[B1WC] Zn2SeTe (space group R3m): computed E_gap = 1.4 eV [observed: ZnSe0.5Te0.5 (alloy, F-43m): band gap = 2.3 eV]
[BLYP] LaIrAl3 (space group I4mm), (100) surface, 4.3 Å film: work function φ = 2.7 eV
[r2SCAN] La2CoRhO6 (space group R-3), (11-20) surface, 8.4 Å film: density of states N(E) averaged over approximately EF ± 0.2 eV = 0.322 states/eV per atom, near-EF spin polarization = -77.42 %, largest local magnetic moment (spin contribution) = 2.764 μ_B
[r2SCAN+SOC] AuAg2 (space group Immm), (100) surface, 10.0 Å film (remark: doubtful: it includes the strain energy of another functional's geometry): surface energy σ = 1.1 J m⁻²
[PBEsol] CdGa2HfO6 (space group P-3m1), (11-20)-oriented surface, 5.1-Å-thick slab: computed E_gap = 2.0 eV
[r2SCAN] Nb3Mo3CoAl (space group R3), Au atom occupying a Co lattice site, site fraction 1/4: density of states N(E) averaged over approximately EF ± 0.4 eV = 0.865 states/eV per atom, near-EF spin polarization = 4.41 %, total spin magnetic moment of the cell = 7.754 μ_B, largest local magnetic moment (spin contribution) = 1.738 μ_B
[r2SCAN] SrCa2Al (space group P4/mmm), neutral Sr vacancy, 32-atom simulation cell: average outward breathing displacement of the defect's nearest neighbours = -0.126 Å, maximum displacement of a host atom from its unrelaxed position = 0.523 Å
[r2SCAN] V5Se4 (space group I4/m), (1 1 0)-oriented surface, 19.5-Å-thick slab: surface energy σ = 0.5 J m⁻²
[PBEsol] MgZn6Ga2 (space group Immm), (0 1 0)-oriented surface, 3.7-Å-thick slab: density of states N(E) averaged over approximately EF ± 0.2 eV = 0.445 states/eV per atom
[r2SCAN+SOC] LaPdGeN (space group P4/nmm): computed E_gap = 0.0 eV
[HSE12s] Ti4SiN2 (space group Cmcm), O atom occupying a N lattice site, site fraction 1/12: density of states N(E) averaged over approximately EF ± 0.4 eV = 0.377 states/eV per atom
[r2SCAN] MgYPt2 (space group P4/mmm), (110) surface, 7.3 Å film (remark: doubtful): density of states N(E) averaged over approximately EF ± 0.2 eV = 0.409 states/eV per atom
[PBEsol] NbVMo3 (space group Cmcm), (0 0 1)-oriented surface, 8.8-Å-thick slab: work function φ = 4.6 eV
[GW (G0W0 from HSE06)] Na4MgGe2Se6 (space group C2): computed width of the largest electronic gap close to EF = 3.751 eV, computed ε(lowest unoccupied) − ε(highest occupied) = 3.751 eV [observed: band gap = 2.53 eV]
[HSE06+D3(BJ)] SbTeBr (space group C2/m), neutral Te vacancy, 36-atom simulation cell, with respect to the elemental phases (remark: doubtful: it includes the strain energy of another functional's geometry): defect formation enthalpy ΔHf = 1.5 eV
[PBEsol+SOC] PrTeCl (space group P4/nmm): largest local magnetic moment (spin contribution) = 1.930 μ_B, max. abs. orbital moment on a single atom = 1.568 μ_B
[r2SCAN+rVV10] Y2MnNiO6 (space group C2/m), neutral Y vacancy, 40-atom simulation cell: total spin magnetic moment of the cell = 17 μ_B, largest local magnetic moment (spin contribution) = 2.792 μ_B
[HSE06+D3(BJ)] LaHCl2 (space group P63/mmc), neutral Li interstitial, 32-atom cell, from the pure elements (remark: doubtful: it includes the strain energy of another functional's geometry): defect formation enthalpy ΔHf = 0.8 eV
[WC] Sr2SH2 (space group P-3m1): mean atomic volume = 20 A^3/atom
[PBEsol] Ti2AlO (space group P63/mmc), neutral Ti vacancy, 32-atom cell: density of states N(E) averaged over approximately EF ± 0.4 eV = 0.566 states/eV per atom
[HSE06] Cd2SiGeP3As (space group P1): average distance from Ge to its 4 nearest neighbors = 2.360 Å
[PBEsol] Ba2HgAsSb (space group P21/m), (010) surface, 7.1 Å film: surface energy σ = 0.6 J m⁻²
[HISS] Cd2Zn3S2Se3 (space group R3m), (11-20)-oriented surface, 4.0-Å-thick slab: computed Eg (direct) = 3.620 eV
[PBEsol] Ca3Pd2 (space group P4/mbm): elastic tensor component C33 = 62.49 GPa, elastic tensor component C44 = 30.16 GPa, Poisson's ratio (Voigt–Reuss–Hill average) = 0.292, longitudinal wave velocity of the polycrystalline aggregate = 4.168 km/s, transverse acoustic velocity vT in polycrystalline form = 2.258 km/s, θD from elastic constants = 258.8 K